We ran DFT-PBEsol on Ag on H-terminated Si(110) and found that its log10 of the density of mid-gap states is 14.01 per eV and cm² and its work of separation is 0.335 J/m².
When Ca on MgS-capped InP(110) (cap thickness: 2 atomic layers) is calculated with DFT-PBEsol, the log10 of the density of mid-gap states is 13.33 per eV and cm² and the work of separation is 1.18 J/m².
When the Zn contact to GaP(110) through H-capped 1-atomic-layer Si is calculated with DFT-PBEsol, the log10 of the density of mid-gap states is 13.61 per eV and cm² and the work of separation is 0.197 J/m².
We ran DFT-PBEsol on Ti on BeTe-capped GaAs(110) (cap thickness: 2 atomic layers) and found that its log10 of the density of mid-gap states is 13.54 per eV and cm² and its work of separation is 0.877 J/m².
We ran DFT-PBEsol on Ca on 3-plane MgS on GaP(110) and found that its log10 of the density of mid-gap states is 12.44 per eV and cm², its work of separation is 1.45 J/m² and its pinning slope S is 0.37.
We ran DFT-PBEsol on Ti on 1-plane AlP on GaP(110) and found that its log10 of the density of mid-gap states is 14.41 per eV and cm² and its work of separation is 3.62 J/m².
When Rh/Si(2 ML)/GaP(110) is calculated with DFT-PBEsol, the log10 of the density of mid-gap states is 13.65 per eV and cm² and the work of separation is 2.81 J/m².
When the junction between calcium and the (110) face of GaP is calculated with DFT-PBEsol, the log10 of the density of mid-gap states is 13.93 per eV and cm² and the work of separation is 3.00 J/m².
We ran DFT-PBEsol on the Al/Si(110) contact with its 2-plane ZnS interlayer capped by P on the Al side and found that its log10 of the density of mid-gap states is 13.57 per eV and cm² and its work of separation is 1.11 J/m².
We ran DFT-PBEsol on Ti on 3-plane Si on GaP(110) and found that its log10 of the density of mid-gap states is 13.30 per eV and cm² and its work of separation is 3.16 J/m².
We ran DFT-PBEsol on Pt on 2-plane MgS on GaP(110) and found that its log10 of the density of mid-gap states is 12.97 per eV and cm², its work of separation is 1.25 J/m² and its pinning slope S is 0.29.
We ran DFT-PBEsol on Ag on GaP(110) and found that its log10 of the density of mid-gap states is 14.53 per eV and cm², its work of separation is 1.68 J/m² and its pinning slope S is 0.083.
When Ti on 3-plane MgS on GaAs(110) is calculated with DFT-PBEsol, the log10 of the density of mid-gap states is 12.55 per eV and cm², the work of separation is 1.36 J/m² and the pinning slope S is 0.44.
When the Au contact to GaAs(110) through H-capped 2-atomic-layer Si is calculated with DFT-PBEsol, the log10 of the density of mid-gap states is 13.12 per eV and cm² and the work of separation is 0.933 J/m².
We ran DFT-PBEsol on Rh on 3-plane AlP on GaP(110) and found that its log10 of the density of mid-gap states is 13.03 per eV and cm² and its work of separation is 2.18 J/m².
When Pt on 2-plane AlP on GaP(110) is calculated with DFT-PBEsol, the log10 of the density of mid-gap states is 13.67 per eV and cm² and the work of separation is 2.06 J/m².
We ran DFT-PBEsol on Ir on 3-plane AlP on GaP(110) and found that its log10 of the density of mid-gap states is 12.90 per eV and cm² and its work of separation is 2.25 J/m².
We ran DFT-PBEsol on Pd on 2-plane MgS on InP(110) and found that its log10 of the density of mid-gap states is 13.39 per eV and cm² and its work of separation is 1.25 J/m².